Simulation summary

When La2Ni2GaAs (space group P-6m2) is calculated with SevenNet-l3i5 (machine-learned potential), the heat of formation is -0.8 eV per atom.

We ran GW (G0W0 from HSE06) on ordered In0.25Al0.75P0.75As0.25 (space group Pm, #6) (same cell size and shape as GaAl3P3As) and found that its calculated Eg^dir is 2.642 eV.

We ran HSE06+D3(BJ) on Mo2S2SeTe (space group Cm) and found that its calculated energy band gap is 0.9 eV.

We ran N12 on Ni6GaAs (space group P4/mmm) and found that its calculated energy band gap is 0.0 eV.

When ordered Na2Se0.5S0.5 (space group P4/mmm, #123) is calculated with WC, the alloy formation enthalpy from the Fm-3m parent compounds Na2S and Na2Se is 3.753 meV/atom.

We ran PET-MAD-S 1.6 (machine-learned potential) on Mg2AuGaS4 (space group I-42m) and found that its lowest zone-centre optic mode frequency (negative when imaginary) is -46.24 cm^-1.

When CoRh2Zn (space group Cmmm, #65) (same cell size and shape as IrRh2Zn) is calculated with PBEsol, the lowest zone-centre optic mode frequency (negative when imaginary) is 59.13 cm^-1.

When InGaAl4P2As4 (space group Cm, #8) (under biaxial strain of +3% in the (100) plane, other dimensions fixed) is calculated with LC-ωPBE, the calculated Eg^dir is 6.492 eV.